DFT results

We ran PBEsol+D3(BJ) on trirutile MgBi2O6(001) surface (14.7 Å thick film) and found that its conduction band minimum below the vacuum level is 6.55 eV.

We ran DFT-r2SCAN on Mg4MnSTe4(100) surface [I-4, No. 82] (14.7 Å thick film) and found that its conduction band minimum below the vacuum level is 3.93 eV.

We ran DFT-PBEsol on CaZnO2(001) surface [Pnma, No. 62] (5.3 Å thick film) and found that its conduction band minimum below the vacuum level is 3.28 eV.

We ran r2SCAN+rVV10 on BaScIrO6(11-20) surface [P312, No. 149] (5.3 Å thick film) and found that its conduction band minimum below the vacuum level is 5.15 eV.

We ran DFT-HSE06 on Cs2CaCdI6(10-10) surface [P-3m1, No. 164] (21.4 Å thick film) and found that its conduction band minimum below the vacuum level is 2.65 eV.

We ran DFT-PBEsol on the (101) surface of AgBiOSe [P4/nmm] (3.7 Å film) and found that its conduction band minimum below the vacuum level is 3.54 eV.

When Y2CrMnO6(010) surface [P21/c, No. 14] (11.3 Å thick film) is calculated with DFT-r2SCAN (remark: not the ground state), the conduction band minimum below the vacuum level is 3.89 eV.

When CsLiZrF6(11-20) surface [P312, No. 149] (5.5 Å thick film) is calculated with DFT-HSE06, the conduction band minimum below the vacuum level is 1.66 eV.

We ran DFT-HSE06 on the (11-20) surface of CsGeBiBr6 [P312] (14.5 Å film) and found that its conduction band minimum below the vacuum level is 3.43 eV.

When KAuTe2(100) surface [P4/mbm, No. 127] (4.0 Å thick film) is calculated with WC, the conduction band minimum below the vacuum level is 3.99 eV.

When a two-dimensional (2D) nanosheet of HgPH3 [P21/m, No. 11] (3-layer slab) is calculated with TASK, the conduction band minimum below the vacuum level is 1.87 eV.

When Ag2GeSTe2(100) surface [Cmc21, No. 36] (6.5 Å thick film) is calculated with DFT-r2SCAN, the conduction band minimum below the vacuum level is 4.27 eV.